Simulation summary

formula	system	functional	remark	result
amorphous Si3N4, surface groups: 4.3 NH2/nm² + 4.3 NH/nm²	reaction NH2* + BuNH2 → C4H10N* + NH3 (BuNH2 = butylamine), simulation cell cross-section 1.16 nm²	HSE06-D3(BJ)//r²SCAN+rVV10	not checked against measurements; its edge-sharing tetrahedra may be unusually reactive; one patch of a glass that a learned potential made; the slab has a lower form	reaction energy (from the separated reactants to the adsorbed products) -0.75 eV; reaction energy (from the separated reactants to the separated products) -0.26 eV; desorption energy of the gaseous product 0.49 eV
reaction Ru(dmbd)* + O* → Ru* + CH3C(CH2)C(CH2)(CH3)O* on Ru(10-11)	dmbd: 2,3-dimethylbutadiene	RPBE//rev-vdW-DF2	this method puts whole depositions too far uphill	reaction energy (each species adsorbed separately) 1.10 eV
amorphous SiO2 surface bearing 4.1 OH groups per nm²	reaction O-H* + Hf(NMe2)4 → O-Hf(NMe2)3* + HNMe2 (Hf(NMe2)4 = tetrakis(dimethylamido)hafnium) at a full inhibitor layer of CF3COOH (bound by CF3COOH + OH* → C2O2F3* + H2O; 3.4 per nm²), simulation cell cross-section 1.45 nm²	HSE06-D3(BJ)//r²SCAN+rVV10	not checked against measurements; one patch of a glass that a learned potential made; the slab has a lower form	reaction energy (from the separated reactants to the adsorbed products) -0.27 eV; reaction energy (from the separated reactants to the separated products) -0.13 eV
SiCl2I2* → SiCl2I* + I* on Si-terminated TiSi(210) (b < c < a)	-	optB88-vdW//rev-vdW-DF2	not checked against measurements; an adsorbate has partly split	reaction energy (each species adsorbed separately) -0.80 eV
Si36N22C28H54 model of a-SiCN:H at 39 at% H	reaction Si-CH3 + HBr → Si-Br + CH4 of one molecule with one Si-CH3 bond, mean of representative bonds, n = 3	r²SCAN on r²SCAN+rVV10 geometries	the same calculation in r2SCAN+rVV10 missed its lab check on reaction energies; the glass is a bond-switching model	reaction energy (from the free gas and the empty glass, with the by-product removed to the gas, negative if favourable) -1.19 eV
dissociation of adsorbed HCN into CN* and H* on Si-terminated Mo3Si(110)	-	rev-vdW-DF2	not checked against measurements	reaction energy (each species adsorbed separately) 0.75 eV
otherwise H-covered Si(001)-2×1	reaction PH2* + H* → PH* + H2(g) (elimination from an adsorbed fragment; the group's H leaves with the other site's H, and its P atom bonds to that site) at neighbouring atoms of two dimers in one row (Si-PH2 and Si-H), 2.36 nm² cell	rev-vdW-DF2//r²SCAN+rVV10	not checked against measurements	reaction energy (to the separated products) 1.42 eV; reaction energy (to the adsorbed products, before desorption) 1.35 eV; desorption energy of the gaseous product 0.06 eV
CCC* dissociation into C2* and C* on the Al/Sc-terminated Al3Sc(111) surface	-	r²SCAN+rVV10//rev-vdW-DF2	not checked against measurements; an adsorbed atom has sunk below the surface; the surface itself rearranges	reaction energy (each species adsorbed separately) -0.61 eV
CHOH* → CH* + OH* on TiSi2(021) (C49, Si-term., a < c < b)	-	optB88-vdW//rev-vdW-DF2	not checked against measurements	reaction energy (each species adsorbed separately) -2.16 eV
Ta(NH)Br2* → Ta(NH)Br* + Br* on the N-terminated ε-TaN(10-11) surface	-	r²SCAN+rVV10//rev-vdW-DF2	this method puts whole depositions too far uphill	reaction energy (each species adsorbed separately) -0.17 eV
reaction SiH2I2* → SiH2I* + I* on Ru/Si-terminated CsCl-type RuSi(110)	-	optB88-vdW//rev-vdW-DF2	not checked against measurements	reaction energy (each species adsorbed separately) -0.76 eV
HN(CH3)2* → N(CH3)2* + H* on Mo(110)	-	rev-vdW-DF2	not checked against measurements	reaction energy (each species adsorbed separately) -0.75 eV
HCHO(ads) → CH2(ads) + O(ads) on Si-terminated tetragonal WSi2(112)	-	r²SCAN+rVV10//rev-vdW-DF2	not checked against measurements; the surface itself rearranges	reaction energy (each species adsorbed separately) -1.07 eV
Ta(CH3)3Cl2* + Al(CH3)2Cl* -> Ta(CH3)3Cl* + Al(CH3)2Cl2* on Al-terminated Al3Ta (110)	-	rev-vdW-DF2	this method puts whole depositions too far uphill; an adsorbed state has a lower form, perhaps behind a barrier	reaction energy (each species adsorbed separately) -1.60 eV
dissociation of adsorbed C2H2 into adsorbed CHC and H on the Ni/Si-terminated NiSi(111) surface	-	r²SCAN+rVV10//rev-vdW-DF2	not checked against measurements	reaction energy (each species adsorbed separately) 0.73 eV
reaction CuO(dmap)* → Cu(dmap)* + O* on Cu(111)	dmap: 1-dimethylamino-2-propoxide	optB88-vdW//rev-vdW-DF2	this method puts whole depositions too far uphill	reaction energy (each species adsorbed separately) 0.20 eV
amorphous phase of Al2O3	reaction Al-O + HBr → Al-Br + H-O of one molecule with one Al-O bond, one 1.72 Å bond screened for low product energy, nearest neighbours 4 O for the attacked Al and 3 Al for the leaving O, whose remaining bonds lie 127° and 148° from this one	r²SCAN+rVV10	this method missed its lab check on reaction energies; a learned potential made the glass; other bonds change too; the search is unsure in glasses with a metal; the molecule falls apart with no barrier; the attacked bond doesn't fully break	reaction energy (from the free gas and the empty glass, negative if favourable) -0.29 eV
dissociation of adsorbed Ti(NH2)Cl3 into adsorbed Ti(NH2)Cl2 and Cl on the N/Ti-terminated TiN(100) surface	-	rev-vdW-DF2	this method puts whole depositions too far uphill	reaction energy (each species adsorbed separately) 1.05 eV
reaction cod* → cyclo[CH2CH2CHCHCH2CHCHCH]* + H* on Rh(111)	cod: 1,5-cyclooctadiene	optB88-vdW//rev-vdW-DF2	not checked against measurements	reaction energy (each species adsorbed separately) -0.54 eV
SiClI2_ad → SiI2_ad + Cl_ad on δ-Ni2Si (100) (Ni-terminated, axes b < a < c)	-	rev-vdW-DF2	not checked against measurements; a bond is so stretched that an adsorbate may be little more than its pieces	reaction energy (each species adsorbed separately) -0.15 eV
the reaction C2H4* → 2 CH2* on Al-terminated θ-CuAl2(001)	-	r²SCAN+rVV10//rev-vdW-DF2	not checked against measurements	reaction energy (each species adsorbed separately) -0.85 eV
HF* → F* + H* dissociation on Si-terminated RhSi(011) (MnP type, axes b < a < c)	-	rev-vdW-DF2	not checked against measurements	reaction energy (each species adsorbed separately) -1.58 eV
clean GaAs(110) surface	reaction Al (adatom) + Ga (top layer) → Al (top layer) + Ga (adatom) (an adatom's exchange into the top layer), periodic surface cell, 1.35 nm²	r²SCAN+rVV10	not checked against measurements	reaction energy -0.57 eV
dissociation of CH3O* into CH3* and O* on Si-terminated hexagonal MoSi2(10-11)	-	rev-vdW-DF2	not checked against measurements	reaction energy (each species adsorbed separately) -0.85 eV